| compound | space group | case | functional | remark | result |
|---|---|---|---|---|---|
| Ta2Fe3Pt4 | C2/m | - | r2SCAN+SOC | - | local orbital moment on Ta with [0.84 0 1] as the spin quantisation axis -0.018 μ_B; local orbital moment on Ta with [1 0 −0.86] as the spin quantisation axis -0.012 μ_B |
| RbCdAuSe₂ | Cmme, orthorhombic | - | r2SCAN+rVV10 | - | Vzz(Au) -47.6 ×10²¹ V/m²; Au-site field-gradient asymmetry parameter 0.45; magnitude of e²qQ/h at the Au site 629 MHz; highest Au NQR frequency 325 MHz |
| Li₂CaGeO₄ | I4̄2m, tetragonal | substitutional Sb impurity at the Ge site, Δμ at the growth limit of lowest defect ΔHf | r2SCAN with HSE06 band edges | - | ΔHf (EF = E_VBM + Eg/2) 0.83 eV |
| stannite CuZn2InS4 | I-42m | Mn on Zn's site, in the growth that favours it most | r2SCAN with HSE06 band edges | - | defect formation energy of the +1 charge state for EF at the valence band edge 0.34 eV; defect formation energy of the 0 charge state for EF at the valence band edge 0.06 eV |
| Na₂PtO₃ | Fddd, orthorhombic | - | r2SCAN+SOC | - | intrinsic conductivity per unit relaxation time (σ/τ) at T = 900 K 6.2e-05 ×10¹⁸ per Ω m s |
| Na8GeAs4 | Fd-3m | Ge on As's site | r2SCAN with HSE06 band edges | further charges may be stable | (+1/0) donor level above the valence band 0.34 eV; donor ionization energy (+1/0) 0.37 eV |
| chalcopyrite CuGaS₂ | - | - | r2SCAN | - | hole polaron effective mass 0.86 m₀ |
| NaH₆TeO₆F | R3, rhombohedral | - | r2SCAN+rVV10 | - | Na c-axis RMS displacement at 298 K 0.143 Å; square root of the mean-square displacement (MSD) of Na along an axis normal to c at 298 K 0.117 Å; H c-axis RMS displacement at 298 K 0.153 Å; square root of the mean-square displacement (MSD) of H along an axis normal to c at 298 K 0.156 Å; Te c-axis RMS displacement at 298 K 0.078 Å; square root of the mean-square displacement (MSD) of Te along an axis normal to c at 298 K 0.089 Å |